monoclinic HfO2, N-H pair (N_i–H_i), total magnetization (μB): 1 for q = -1, 0 for q = -2, metastable minimum for q = -2 by r²SCAN (remark: one charge is never the lowest (negative U); the same atoms are lower as another defect; the host also self-traps holes; from an extrapolated curve; such barriers missed their lab check, and real ones can be far lower) → classical hole capture barrier at charge -2 from the configuration coordinate diagram 0.13 eV